{"formula": "tetragonal Rh5NaP3", "sg": "P4/nmm", "xc": "r2SCAN", "calculated density [g/cm3]": 7.71, "E_compound − E_competing phases [meV/atom]": 24, "E_coh [eV per atom]": 5.07, "total density of states (TDOS) at E_F [per eV per atom]": 0.36}
{"formula": "orthorhombic Cu5Sb4Te5", "sg": "Imm2", "xc": "r2SCAN", "calculated density [g/cm3]": 6.14, "E_compound − E_competing phases [meV/atom]": -3, "E_coh [eV per atom]": 3.01, "total density of states (TDOS) at E_F [per eV per atom]": 0.23}
{"formula": "tetragonal Be2ZnCdTe4", "sg": "I-4", "xc": "r2SCAN+rVV10", "calculated density [g/cm3]": 5.55, "E_compound − E_competing phases [meV/atom]": 20, "E_coh [eV per atom]": 3.07}
{"formula": "orthorhombic PtRh3CsGe3", "sg": "Cmme", "xc": "r2SCAN", "calculated density [g/cm3]": 8.29, "E_coh [eV per atom]": 4.76, "total density of states (TDOS) at E_F [per eV per atom]": 0.325}
{"formula": "monoclinic Bi15Te22", "sg": "Cm", "case": "without spin polarization", "xc": "r2SCAN+rVV10", "calculated density [g/cm3]": 6.38, "E_coh [eV per atom]": 2.72, "total density of states (TDOS) at E_F [per eV per atom]": 0.17}
{"formula": "triclinic Na12V4O17", "sg": "P1", "xc": "r2SCAN", "calculated density [g/cm3]": 2.64, "E_compound − E_competing phases [meV/atom]": 25, "E_coh [eV per atom]": 4.67}
{"formula": "triclinic Nb4O11", "sg": "P1", "xc": "r2SCAN", "calculated density [g/cm3]": 5.18, "E_compound − E_competing phases [meV/atom]": 117, "E_coh [eV per atom]": 6.38}
{"formula": "trigonal WTeO6", "sg": "P-3m1", "xc": "r2SCAN+U", "calculated density [g/cm3]": 6.04, "E_compound − E_competing phases [meV/atom]": 31}
{"formula": "tetragonal Al3Ir4CsGe", "sg": "P4/nmm", "xc": "r2SCAN+rVV10", "calculated density [g/cm3]": 10.94, "E_compound − E_competing phases [meV/atom]": 5, "E_coh [eV per atom]": 5.94, "total density of states (TDOS) at E_F [per eV per atom]": 0.21}
{"formula": "trigonal In2Zr3C2", "sg": "P-3m1", "xc": "r2SCAN", "calculated density [g/cm3]": 6.90, "E_coh [eV per atom]": 6.07, "total density of states (TDOS) at E_F [per eV per atom]": 0.358}
{"formula": "monoclinic Hf9BaN12", "sg": "C2/m", "xc": "r2SCAN+rVV10", "calculated density [g/cm3]": 9.97, "E_compound − E_competing phases [meV/atom]": 33, "E_coh [eV per atom]": 7.32, "total density of states (TDOS) at E_F [per eV per atom]": 0.16}
{"formula": "triclinic V8Bi7TlO32", "sg": "P1", "case": "without spin polarization", "xc": "r2SCAN", "calculated density [g/cm3]": 6.77, "E_coh [eV per atom]": 5.11}